First-principles data

## tetragonal Pd5SbTi in P4/mmm
DFT (r2SCAN) results
near-Fermi-level density of states (DOS, window half-width ≈ 0.4 eV): 0.609 states/eV per atom

## cubic PtZn7 in Fm-3m, Au substituting for Pt, sublattice concentration 1/4
DFT (r2SCAN) results
near-Fermi-level density of states (DOS, window half-width ≈ 0.4 eV): 0.257 states/eV per atom

## orthorhombic AuCu4Sn3 in Pmm2, Zn substituting for Au, sublattice concentration 1/4
SOGGA results
near-Fermi-level density of states (DOS, window half-width ≈ 0.4 eV): 0.390 states/eV per atom

## Nb10Sn7 in P-31m, neutral O interstitial, 34-atom cell
vdW-DF3-opt2 results
near-Fermi-level density of states (DOS, window half-width ≈ 0.4 eV): 0.679 states/eV per atom

## hexagonal Al3B10Mg2 in P6/mmm, P substituting for B (site 2 of 3), 10% P substitution
HISS results
near-Fermi-level density of states (DOS, window half-width ≈ 0.4 eV): 0.095 states/eV per atom

## NbCr6Ge6 in P6/mmm
DFT-LDA results
near-Fermi-level density of states (DOS, window half-width ≈ 0.4 eV): 1.001 states/eV per atom

## Y8CTe3S3 in R-3m
DFT-LDA results
near-Fermi-level density of states (DOS, window half-width ≈ 0.4 eV): 0.465 states/eV per atom

## trigonal C2N3Nb3V2 in P3m1, neutral vacant C site (next to 3 Nb and 3 V), 40 atoms per supercell
DFT (PBEsol) results
near-Fermi-level density of states (DOS, window half-width ≈ 0.4 eV): 0.481 states/eV per atom

## tetragonal B2CCaPt2 in I4/mmm, neutral antisite Pt on the B sublattice, 30 atoms per supercell
DFT (PBEsol) results
near-Fermi-level density of states (DOS, window half-width ≈ 0.4 eV): 0.253 states/eV per atom

## Sc4O in Pm-3m
DFT (PBEsol) results
near-Fermi-level density of states (DOS, window half-width ≈ 0.4 eV): 1.365 states/eV per atom

## NiAs-type ScTe in P63/mmc, Pb substituting for Sc, 1 in 24
hybrid DFT (HSE06) results
near-Fermi-level density of states (DOS, window half-width ≈ 0.4 eV): 0.527 states/eV per atom

## SrIn6Ga2 in P4/mmm, neutral In-on-Sr antisite, 36-atom cell
r²SCAN+D3(BJ) results
near-Fermi-level density of states (DOS, window half-width ≈ 0.4 eV): 0.423 states/eV per atom

## trigonal BiInSn in P3m1, neutral antisite Sn on the Bi sublattice, 27 atoms per supercell
DFT (PBEsol) results
near-Fermi-level density of states (DOS, window half-width ≈ 0.4 eV): 0.544 states/eV per atom

## monoclinic Si4Y3Zn2 in C2/m, neutral antisite Y on the Zn sublattice, 27 atoms per supercell
DFT (r2SCAN) results
near-Fermi-level density of states (DOS, window half-width ≈ 0.4 eV): 0.330 states/eV per atom

## tetragonal Al5Pd in I4/mcm, neutral N in an interstitial position, 48 atoms per supercell
revTPSS results
near-Fermi-level density of states (DOS, window half-width ≈ 0.4 eV): 0.267 states/eV per atom

## monoclinic Ag3SbTe4 in C2/m
r²SCAN+D3(BJ) results
near-Fermi-level density of states (DOS, window half-width ≈ 0.4 eV): 0.419 states/eV per atom